Relaxed structures from a DFT study of Zn on Hf's site near the interface of amorphous HfO2 on amorphous InGa3Zn2O8

They can include metastable forms and reference structures, such as a clean host or a free molecule. Learned potentials proposed many of the starting structures, and made any amorphous part.

A periodic cell (Ga30Hf39In10O160Zn21, charge -2), relaxed in r2SCAN:
260
Lattice="11 0 0 0 11 0 0 0 25.96" pbc="T T T"
Ga 0.864 4.843 0.149
O 5.962 8.743 0.288
O 0.676 1.336 0.397
Ga 1.809 9.347 0.523
O 4.209 0.055 0.61
O 4.528 5.368 0.829
Zn 4.794 1.912 0.928
O 10.296 5.835 0.935
O 0.385 8.163 0.927
O 3.377 8.419 0.861
In 9.792 2.423 1.106
O 7.856 9.933 1.292
O 1.829 5.489 1.645
Zn 7.368 0.813 1.719
O 7.183 5.797 1.722
Zn 7.056 7.886 1.714
Ga 4.684 9.617 1.787
In 9.869 9.737 1.86
O 1.123 10.358 1.976
Ga 1.47 1.281 2.134
Zn 5.727 4.468 2.128
O 3.206 2.038 2.181
O 6.246 2.555 2.176
In 3.551 6.7 2.23
Ga 0.55 6.76 2.281
O 0.634 3.011 2.394
O 8.967 7.7 2.363
O 9.412 0.843 2.465
Ga 8.911 5.615 2.524
O 8.953 3.716 2.568
Zn 2.673 3.841 2.708
O 5.249 7.914 2.842
O 5.897 10.97 2.881
O 1.813 7.788 3.137
O 3.561 10.068 3.345
O 4.245 4.888 3.446
Zn 4.172 0.921 3.583
Zn 7.61 2.829 3.619
O 10.626 5.781 3.555
Ga 1.786 9.603 3.659
Ga 0.171 4.047 3.876
O 10.166 9.611 4.042
O 1.241 0.709 4.067
O 8.222 5.971 4.333
Ga 6.758 10.583 4.434
In 10.126 0.747 4.482
In 8.956 7.927 4.504
O 1.896 4.196 4.612
Ga 5.348 7.785 4.687
O 7.011 8.815 4.749
O 8.043 0.917 4.92
O 10.258 2.925 5.027
O 3.466 6.878 4.977
O 6.666 3.494 5.12
O 3.778 1.868 5.188
Ga 3.453 5.035 5.173
O 1.666 9.305 5.535
Ga 7.213 5.148 5.566
O 5.893 6.386 5.74
O 5.898 0.197 5.958
In 1.968 1.279 5.963
Zn 5.09 2.856 6.12
Ga 2.748 8.009 6.185
O 4.558 8.67 6.394
O 10.833 0.312 6.544
O 9.73 7.873 6.457
Zn 10.989 9.325 6.526
Ga 7.47 1.075 6.732
Ga 10.467 3.357 6.791
O 4.075 4.45 6.847
Ga 4.75 10.373 7.096
O 1.093 2.634 7.301
O 10.543 5.103 7.313
O 7.941 5.166 7.297
O 3.042 0.023 7.387
Zn 5.659 7.241 7.405
O 6.323 2.28 7.567
O 9.113 2.279 7.572
Ga 9.134 6.582 7.614
O 1.997 7.432 7.755
O 8.315 10.725 7.782
Ga 9.948 0.569 8.201
O 7.398 7.624 8.249
Zn 0.926 5.85 8.299
O 0.373 9.818 8.64
O 5.768 10.386 8.624
In 7.708 3.562 8.664
Ga 4.229 4.632 8.758
O 4.541 6.626 8.879
Ga 7.444 9.402 8.856
Ga 2.184 10.325 8.869
Zn 1.773 2.635 9.02
Zn 5.467 1.506 9.172
O 3.775 2.848 9.174
O 10.201 6.878 9.215
Ga 2.849 7.37 9.468
O 6.024 4.592 9.591
O 2.363 5.452 9.622
O 3.444 9.165 9.577
O 1.949 0.754 9.965
O 9.909 0.976 10.036
Ga 10.72 8.678 9.993
O 7.179 2.021 10.085
O 8.946 9.303 10.135
In 6.328 6.624 10.174
O 8.869 4.139 10.447
O 6.425 8.819 10.492
O 1.326 7.83 10.614
Ga 9.554 5.854 10.681
Ga 4.861 9.877 10.663
O 4.843 0.7 10.795
O 1.132 3.129 10.759
Ga 8.314 0.911 11.018
Zn 0.491 0.434 11.14
In 3.307 1.985 11.214
O 8.144 6.835 11.193
Ga 1.84 4.788 11.429
Zn 7.197 3.457 11.529
O 3.537 4.011 11.721
O 10.971 5.315 11.701
Ga 7.955 8.782 11.697
O 5.076 6.678 11.857
O 0.08 9.602 11.873
In 10.254 3.145 12.033
O 7.703 10.66 12.219
O 4.511 9.365 12.384
O 8.326 2.094 12.502
Ga 4.731 5.064 12.539
Ga 1.121 8.038 12.505
O 10.952 1.286 12.806
O 2.105 6.318 12.836
O 2.776 0.925 12.923
O 6.245 4.132 12.97
Zn 5.684 8.053 13.192
O 1.267 3.709 13.334
O 10.577 7.398 13.418
O 7.591 8.22 13.392
Zn 10.359 10.417 13.471
Zn 3.454 10.217 13.633
O 9.697 4.197 13.83
Hf 0.244 5.515 13.892
Hf 7.395 0.803 14.092
Hf 1.524 1.919 14.114
O 2.095 8.62 14.063
O 4.315 5.251 14.39
Zn 8.904 7.421 14.566
O 5.699 2.031 14.705
Hf 3.169 6.926 14.726
O 8.919 10.685 14.735
O 4.91 7.947 14.97
Hf 5.772 4.027 15.052
O 0.549 10.859 15.053
O 8.421 2.136 15.343
O 6.117 10.613 15.261
O 1.655 5.669 15.388
O 2.976 2.415 15.502
O 3.304 10.566 15.524
O 7.364 5.055 15.598
O 10.073 5.947 15.633
O 0.306 2.284 15.725
Hf 9.168 4.061 15.85
Hf 9.92 0.872 16.11
Hf 4.586 0.993 16.123
O 7.937 7.873 16.183
Hf 1.553 9.479 16.16
Hf 6.149 8.868 16.443
O 2.688 7.689 16.61
O 10.98 8.127 16.707
O 5.403 3.964 17.026
O 10.963 4.152 17.106
Hf 0.689 6.232 17.121
Hf 1.808 3.02 17.158
O 10.107 10.4 17.489
O 5.949 1.222 17.592
O 5.466 7.191 17.561
O 8.445 4.301 17.75
Hf 6.856 5.645 17.827
Hf 9.122 8.506 17.766
O 3.492 1.906 17.884
O 9.509 1.869 17.871
O 4.92 9.723 17.906
O 7.481 9.714 17.899
O 2.12 10.141 17.876
O 2.185 4.851 18.029
O 1.035 1.783 18.525
Hf 3.669 8.086 18.46
O 8.219 6.872 18.724
Hf 5.271 2.854 18.806
Hf 10.056 3.687 18.948
O 10.732 5.8 18.933
O 1.639 7.534 18.988
Hf 10.075 0.443 19.244
Hf 6.418 10.973 19.231
Hf 2.689 0.514 19.324
O 6.109 4.764 19.434
O 10.12 8.464 19.555
O 3.82 6.466 19.691
O 6.927 2.114 19.777
O 4.642 0.95 19.945
Hf 1.768 5.649 19.962
O 3.231 9.457 20.07
O 8.376 10.828 20.122
O 0.767 10.822 20.191
O 0.745 3.907 20.317
O 9.881 2.101 20.435
O 4.201 3.469 20.441
O 8.888 4.569 20.35
Hf 9.442 6.554 20.52
Hf 0.951 8.798 20.545
O 6.149 9.786 20.92
O 2.381 1.635 21.099
Hf 4.727 5.346 21.244
Hf 7.555 3.306 21.286
O 0.393 6.805 21.286
O 8.044 7.733 21.372
Hf 0.569 2.268 21.528
O 2.647 5.617 21.776
Hf 8.089 9.675 21.839
Hf 4.371 9.089 21.881
O 10.278 9.466 21.948
O 6.634 4.952 22.006
O 5.287 7.216 21.996
Hf 4.196 2.079 22.053
O 2.269 8.459 22.128
O 4.253 0.033 22.479
O 6.223 2.173 22.492
O 9.098 5.818 22.623
O 8.707 2.815 22.872
O 4.255 4.019 22.928
Hf 7.168 6.745 23.05
O 0.509 3.475 23.098
Hf 1.666 6.796 23.148
O 0.416 0.953 23.215
O 7.098 8.787 23.509
O 8.669 10.787 23.49
Hf 9.691 4.325 23.814
Hf 10.688 10.153 23.764
O 4.247 8.998 23.913
O 3.152 1.712 23.975
O 0.359 8.209 24.009
Hf 7.083 2.239 24.414
O 0.263 5.791 24.495
O 5.771 6.048 24.49
O 3.058 6.401 24.491
Hf 3.929 10.849 24.534
O 6.092 0.35 24.699
Hf 1.298 2.172 24.666
Hf 4.158 4.652 24.864
O 8.314 6.893 24.912
O 1.863 10.316 24.925
O 8.03 4.027 24.968
Zn 4.628 7.624 25.217
Hf 7.485 9.967 25.179
O 5.437 3.016 25.36
O 2.314 3.831 25.423
Hf 10.159 7.366 25.407
O 10.662 3.477 25.503
O 9.624 9.451 25.452
Zn 7.137 5.512 25.809
O 8.215 1.359 25.902

A periodic cell (Ga30Hf39In10O160Zn21, charge -1, net moment 1 μB), relaxed in r2SCAN:
260
Lattice="11 0 0 0 11 0 0 0 25.96" pbc="T T T"
O 6.24 8.522 0.074
Ga 0.855 4.825 0.167
O 0.645 1.316 0.378
Ga 1.832 9.309 0.538
O 4.285 0.007 0.647
O 4.543 5.432 0.815
Zn 4.747 1.913 0.925
O 0.44 8.106 0.904
O 3.462 8.445 0.89
O 10.272 5.823 0.958
In 9.757 2.378 1.09
O 7.629 9.919 1.242
Zn 7.246 0.825 1.687
O 1.829 5.472 1.655
O 7.19 5.798 1.715
Zn 7.038 7.859 1.753
In 9.825 9.723 1.799
O 1.107 10.35 1.946
Ga 4.514 9.709 2.015
Ga 1.441 1.266 2.122
Zn 5.72 4.47 2.1
O 3.178 2.026 2.179
O 6.212 2.545 2.172
Ga 0.556 6.742 2.289
In 3.551 6.705 2.26
O 8.949 7.771 2.331
O 9.313 0.75 2.427
O 0.591 2.986 2.39
Ga 8.91 5.561 2.509
O 8.909 3.664 2.551
Zn 2.665 3.838 2.708
O 5.246 8.008 2.841
O 5.811 10.993 2.957
O 1.8 7.798 3.137
O 4.252 4.893 3.429
O 10.602 5.767 3.549
O 3.417 10.129 3.469
Zn 7.571 2.813 3.633
Zn 4.114 0.982 3.661
Ga 1.599 9.607 3.702
Ga 0.173 4.032 3.881
O 10.296 9.578 3.97
O 1.187 0.72 4.062
O 8.2 5.989 4.287
In 10.098 0.727 4.472
In 9.013 7.919 4.484
Ga 6.745 10.594 4.468
O 1.896 4.24 4.579
Ga 5.381 7.811 4.702
O 7.059 8.829 4.722
O 8.034 0.926 4.919
O 3.492 6.9 4.938
O 10.244 2.92 5.022
O 6.631 3.507 5.115
O 3.713 1.917 5.246
Ga 3.461 5.053 5.166
Ga 7.222 5.152 5.548
O 1.635 9.299 5.578
O 5.912 6.401 5.732
O 5.885 0.219 5.975
In 1.921 1.218 5.993
Zn 5.062 2.878 6.16
Ga 2.765 8.019 6.167
O 9.735 7.868 6.445
O 4.581 8.677 6.379
O 10.809 0.29 6.538
Zn 0.01 9.292 6.642
Ga 7.467 1.094 6.75
Ga 10.453 3.362 6.789
O 4.066 4.493 6.847
Ga 4.753 10.371 7.116
O 1.059 2.604 7.31
O 10.549 5.107 7.3
O 7.95 5.162 7.274
O 3.039 0.001 7.396
Zn 5.67 7.225 7.413
O 6.314 2.297 7.573
O 9.091 2.284 7.56
Ga 9.128 6.588 7.616
O 2.02 7.428 7.739
O 8.312 10.73 7.777
Ga 9.935 0.591 8.197
O 7.414 7.624 8.241
Zn 0.933 5.856 8.288
O 5.779 10.388 8.63
In 7.699 3.579 8.67
O 0.39 9.806 8.651
Ga 4.215 4.646 8.771
O 4.551 6.638 8.885
Ga 7.451 9.401 8.857
Ga 2.198 10.319 8.895
Zn 1.774 2.641 9.016
Zn 5.468 1.519 9.18
O 3.773 2.852 9.158
O 10.21 6.88 9.207
Ga 2.857 7.372 9.463
O 6.019 4.603 9.585
O 2.375 5.451 9.61
O 3.46 9.163 9.588
O 1.951 0.759 9.969
O 9.913 0.984 10.029
Ga 10.726 8.677 10.01
O 7.182 2.03 10.086
O 8.953 9.31 10.131
In 6.332 6.624 10.189
O 8.873 4.144 10.441
O 6.434 8.815 10.489
O 1.338 7.824 10.609
Ga 9.564 5.855 10.678
Ga 4.876 9.88 10.673
O 4.842 0.703 10.791
O 1.143 3.132 10.76
Ga 8.316 0.915 11.013
Zn 0.491 0.438 11.14
In 3.308 1.989 11.213
O 8.157 6.841 11.188
Ga 1.852 4.793 11.426
Zn 7.217 3.459 11.542
O 3.551 4.016 11.704
O 10.981 5.315 11.696
Ga 7.963 8.787 11.694
O 5.084 6.679 11.869
O 0.091 9.599 11.862
In 10.27 3.142 12.03
O 7.7 10.665 12.211
O 4.534 9.371 12.394
O 8.347 2.093 12.498
Ga 4.741 5.06 12.54
Ga 1.14 8.035 12.502
O 10.971 1.285 12.811
O 2.117 6.315 12.83
O 2.798 0.926 12.927
O 6.254 4.13 12.977
Zn 5.7 8.053 13.2
O 1.284 3.711 13.333
O 10.595 7.402 13.414
O 7.607 8.225 13.388
Zn 10.377 10.407 13.47
Zn 3.467 10.216 13.637
O 9.711 4.194 13.823
Hf 0.255 5.516 13.886
Hf 7.407 0.799 14.088
Hf 1.548 1.924 14.11
O 2.114 8.617 14.06
O 4.316 5.242 14.389
Zn 8.925 7.434 14.557
O 5.717 2.026 14.705
Hf 3.184 6.924 14.723
O 8.929 10.679 14.727
O 4.926 7.94 14.976
O 0.555 10.832 15.048
Hf 5.768 4.02 15.055
O 8.445 2.133 15.336
O 6.13 10.61 15.268
O 1.668 5.669 15.381
O 3.006 2.422 15.502
O 3.314 10.565 15.53
O 7.358 5.056 15.602
O 10.081 5.948 15.626
O 0.352 2.246 15.739
Hf 9.162 4.07 15.834
Hf 9.936 0.861 16.101
Hf 4.6 0.989 16.12
O 7.956 7.883 16.172
Hf 1.568 9.472 16.163
Hf 6.166 8.862 16.442
O 2.705 7.681 16.61
O 10.998 8.117 16.709
O 5.412 3.95 17.034
O 10.97 4.14 17.084
Hf 0.701 6.22 17.108
Hf 1.823 3.006 17.157
O 10.124 10.391 17.484
O 5.953 1.212 17.601
O 5.484 7.179 17.564
O 8.453 4.281 17.74
Hf 6.863 5.627 17.828
Hf 9.138 8.498 17.76
O 3.497 1.89 17.89
O 9.523 1.854 17.867
O 4.938 9.709 17.921
O 7.495 9.704 17.903
O 2.135 10.13 17.886
O 2.193 4.834 18.028
O 1.039 1.786 18.546
Hf 3.689 8.071 18.456
O 8.243 6.854 18.703
Hf 5.276 2.842 18.812
Hf 10.068 3.666 18.928
O 10.754 5.78 18.927
O 1.659 7.519 18.989
Hf 10.1 0.436 19.234
Hf 6.425 10.959 19.224
Hf 2.695 0.506 19.329
O 6.113 4.75 19.442
O 10.141 8.455 19.555
O 3.833 6.444 19.688
O 6.93 2.096 19.786
O 4.644 0.938 19.964
Hf 1.785 5.635 19.954
O 3.247 9.432 20.084
O 8.394 10.818 20.105
O 0.785 10.808 20.191
O 0.745 3.905 20.331
O 8.883 4.545 20.312
O 9.877 2.09 20.443
O 4.199 3.455 20.449
Hf 9.471 6.523 20.489
Hf 0.978 8.786 20.538
O 6.168 9.776 20.925
O 2.379 1.63 21.113
Hf 4.736 5.329 21.233
Hf 7.583 3.286 21.277
O 0.416 6.801 21.285
O 8.062 7.705 21.332
Hf 0.567 2.273 21.528
O 2.659 5.611 21.782
Hf 8.137 9.645 21.792
Hf 4.396 9.077 21.88
O 10.314 9.459 21.947
O 6.641 4.928 22.008
O 5.305 7.201 21.988
Hf 4.194 2.059 22.053
O 2.288 8.458 22.16
O 4.231 0.01 22.497
O 6.221 2.168 22.494
O 9.123 5.768 22.549
O 8.696 2.812 22.902
O 4.253 4.007 22.939
Hf 7.197 6.718 22.996
O 0.483 3.465 23.118
Hf 1.668 6.791 23.136
O 0.446 0.932 23.219
O 7.157 8.768 23.455
O 8.713 10.765 23.47
Hf 9.668 4.343 23.839
Hf 10.707 10.146 23.762
O 4.328 8.985 23.945
O 3.154 1.699 24.006
O 0.338 8.197 24.011
Hf 7.061 2.25 24.405
O 0.278 5.782 24.515
O 5.779 6.044 24.473
O 3.067 6.417 24.5
Hf 3.932 10.832 24.549
O 6.078 0.348 24.659
Hf 1.289 2.18 24.662
O 8.392 6.756 24.815
Hf 4.148 4.642 24.858
O 1.9 10.269 24.942
O 8.017 3.995 25.01
Hf 7.5 9.989 25.077
Zn 4.63 7.57 25.203
O 5.415 3.017 25.379
O 2.316 3.829 25.439
Hf 10.169 7.343 25.412
O 10.651 3.474 25.522
O 9.613 9.452 25.518
Zn 7.135 5.525 25.796
O 8.18 1.304 25.891

A periodic cell (Ga30Hf39In10O160Zn21, charge +2), relaxed in r2SCAN:
260
Lattice="11 0 0 0 11 0 0 0 25.96" pbc="T T T"
O 6.239 8.39 0.091
Ga 0.983 4.859 0.175
O 0.568 1.286 0.341
Ga 1.78 9.513 0.504
O 0.755 8.001 0.676
O 3.641 9.782 0.674
O 4.754 5.064 0.778
O 4.424 6.403 0.944
Zn 4.837 2.423 1.044
In 9.67 2.487 1.016
O 10.378 5.875 0.983
O 7.636 9.93 1.378
Zn 7.229 0.883 1.647
O 1.947 5.479 1.715
Zn 7.111 7.902 1.736
O 7.192 5.826 1.813
In 9.742 9.908 1.826
O 3.224 1.933 2.031
O 0.957 10.386 1.959
Ga 1.36 1.292 2.078
O 6.401 2.589 2.219
Ga 0.67 6.817 2.2
O 0.628 3.023 2.305
O 9.062 7.819 2.289
Ga 4.435 9.715 2.314
O 9.248 0.964 2.538
Ga 9.005 5.739 2.497
O 9.121 3.834 2.63
Zn 2.569 3.758 2.68
O 5.684 0.07 2.811
Zn 6.018 4.46 2.784
In 3.486 6.628 2.918
O 1.896 8.002 2.994
O 5.125 8.089 3.019
O 4.182 4.698 3.505
O 10.726 5.923 3.56
O 3.321 10.298 3.641
Zn 4.081 1.123 3.708
Zn 8.002 2.753 3.83
Ga 10.995 4.053 3.759
Ga 1.499 9.734 3.775
O 10.33 9.697 3.956
O 1.168 0.813 4.069
O 8.285 6.144 4.29
Ga 6.767 10.745 4.266
In 9.226 7.977 4.493
In 10.089 0.776 4.616
O 1.721 3.935 4.569
O 7.248 9.017 4.605
O 6.633 3.763 4.774
Ga 5.689 8.046 4.786
O 7.977 0.954 5.018
O 10.066 3.005 5.023
O 3.047 6.498 5.029
O 3.757 2.26 5.184
Ga 3.255 4.662 5.288
Ga 7.3 5.283 5.523
O 5.898 6.469 5.621
O 1.54 9.179 5.568
O 5.639 0.188 5.672
In 1.962 1.475 5.943
Zn 5.289 2.996 6.075
Ga 2.64 7.857 6.12
O 4.488 8.582 6.232
O 9.711 7.999 6.501
O 10.909 0.428 6.599
Ga 10.506 3.517 6.77
Zn 0.039 9.38 6.776
Ga 7.122 0.668 6.861
O 4.188 4.487 6.884
Ga 4.603 10.302 6.928
O 1.195 2.892 7.242
O 7.967 5.176 7.231
O 10.583 5.288 7.181
O 2.985 0.068 7.287
Zn 5.593 7.096 7.382
O 6.415 2.265 7.452
Ga 9.152 6.631 7.608
O 8.45 10.701 7.74
O 9.332 2.493 7.755
O 1.997 7.46 7.778
O 5.982 10.508 8.145
Ga 9.928 0.763 8.211
O 7.376 7.598 8.18
Zn 0.913 5.892 8.344
In 7.745 3.569 8.65
O 0.427 9.824 8.684
Ga 4.197 4.633 8.809
Ga 7.505 9.368 8.793
Ga 2.218 10.371 8.846
O 4.535 6.637 8.892
Zn 1.724 2.666 9.013
Zn 5.426 1.611 9.103
O 3.766 2.833 9.148
O 10.206 6.896 9.236
O 6.033 4.601 9.524
Ga 2.861 7.407 9.46
O 3.54 9.212 9.451
O 2.373 5.452 9.609
O 1.931 0.791 9.934
O 7.143 2.027 10.043
Ga 10.742 8.704 10.03
O 9.886 0.982 10.075
In 6.332 6.63 10.145
O 8.944 9.304 10.108
O 6.395 8.902 10.361
O 8.839 4.171 10.467
O 4.801 0.643 10.621
O 1.397 7.88 10.613
Ga 9.539 5.879 10.707
Ga 4.815 9.845 10.733
O 1.123 3.136 10.756
Ga 8.266 0.919 11.005
Zn 0.488 0.444 11.137
In 3.321 1.977 11.185
O 8.118 6.882 11.167
Ga 1.845 4.791 11.43
Zn 7.212 3.474 11.529
O 3.561 4.021 11.651
O 10.974 5.326 11.688
Ga 7.923 8.823 11.652
O 5.094 6.698 11.831
O 0.078 9.602 11.85
In 10.257 3.126 12.008
O 7.637 10.67 12.197
O 4.499 9.339 12.424
O 8.325 2.09 12.487
Ga 4.731 5.076 12.506
Ga 1.142 8.045 12.505
O 0.001 1.292 12.825
O 2.11 6.327 12.822
O 2.845 0.943 12.919
O 6.227 4.126 12.956
Zn 5.698 8.016 13.208
O 1.309 3.732 13.318
O 10.583 7.41 13.398
O 7.592 8.243 13.354
Zn 10.373 10.416 13.467
Zn 3.447 10.218 13.669
O 9.718 4.176 13.805
Hf 0.243 5.518 13.869
Hf 7.409 0.805 14.092
Hf 1.584 1.958 14.098
O 2.105 8.626 14.065
O 4.292 5.253 14.347
Zn 8.936 7.488 14.541
O 5.731 2.02 14.697
Hf 3.165 6.92 14.714
O 8.916 10.671 14.731
Hf 5.719 4.013 15.027
O 4.912 7.944 14.968
O 0.509 10.768 15.058
O 8.475 2.13 15.338
O 6.114 10.61 15.271
O 1.651 5.664 15.366
O 3.051 2.463 15.496
O 3.287 10.591 15.546
O 7.309 5.064 15.576
O 10.059 5.955 15.603
O 0.431 2.163 15.767
Hf 9.114 4.095 15.795
Hf 9.94 0.842 16.116
Hf 4.598 0.995 16.114
O 7.944 7.888 16.154
Hf 1.546 9.453 16.161
Hf 6.158 8.864 16.432
O 2.683 7.671 16.6
O 10.975 8.107 16.712
O 5.398 3.922 17.01
O 10.942 4.111 17.044
Hf 0.671 6.201 17.081
Hf 1.829 2.992 17.159
O 5.455 7.18 17.536
O 10.097 10.384 17.525
O 5.944 1.184 17.625
O 8.422 4.271 17.711
Hf 6.84 5.638 17.779
Hf 9.127 8.489 17.757
O 9.508 1.827 17.903
O 3.49 1.857 17.893
O 4.933 9.702 17.942
O 7.477 9.685 17.916
O 2.134 10.097 17.897
O 2.168 4.832 18.022
Hf 3.663 8.085 18.426
O 1.034 1.809 18.59
O 8.217 6.843 18.689
Hf 5.279 2.836 18.782
Hf 10.037 3.645 18.891
O 10.728 5.763 18.901
O 1.635 7.506 18.983
Hf 6.384 10.912 19.229
Hf 10.032 0.414 19.284
Hf 2.638 0.496 19.323
O 6.027 4.791 19.386
O 10.117 8.432 19.567
O 3.831 6.486 19.697
O 6.892 2.085 19.819
Hf 1.762 5.621 19.931
O 4.605 0.889 20.018
O 3.217 9.399 20.089
O 8.325 10.79 20.146
O 0.75 10.778 20.172
O 0.695 3.918 20.329
O 8.821 4.511 20.259
O 4.165 3.404 20.386
O 9.803 2.091 20.51
Hf 9.455 6.483 20.453
Hf 0.96 8.763 20.511
O 6.123 9.704 20.961
Hf 4.77 5.279 21.12
O 2.338 1.593 21.161
Hf 7.666 3.184 21.311
O 0.409 6.787 21.276
O 8.049 7.658 21.346
Hf 0.537 2.32 21.544
O 2.67 5.581 21.751
Hf 4.366 8.947 21.841
Hf 8.085 9.602 21.833
O 10.214 9.535 21.95
Hf 4.218 1.939 21.959
O 6.653 4.823 21.965
O 5.335 7.104 22.025
O 2.272 8.431 22.16
O 6.248 2.02 22.541
O 9.146 5.673 22.475
O 4.171 10.882 22.527
O 4.257 3.889 22.801
Hf 7.251 6.594 22.973
O 8.662 2.849 23.054
O 0.468 3.498 23.146
Hf 1.655 6.763 23.096
O 0.34 0.972 23.222
O 8.55 10.777 23.538
O 7.284 8.604 23.581
Hf 10.627 10.174 23.765
O 0.227 8.187 23.907
O 4.347 8.879 23.934
O 3.17 1.646 24.033
Hf 9.651 4.41 23.978
Hf 7.121 2.128 24.426
O 3.171 6.357 24.396
O 0.366 5.801 24.543
O 5.877 5.842 24.478
Hf 3.866 10.739 24.509
Hf 1.28 2.161 24.642
Hf 4.157 4.534 24.622
O 8.559 6.322 24.795
O 1.759 10.314 24.813
O 5.883 0.252 24.967
Zn 4.802 7.458 25.1
Hf 7.434 9.914 25.184
O 5.464 3.007 25.308
O 8.14 3.734 25.332
O 2.392 3.805 25.437
Hf 10.208 7.361 25.408
O 10.757 3.522 25.558
O 9.58 9.397 25.579
O 8.202 1.116 25.89
Zn 7.125 5.3 25.908
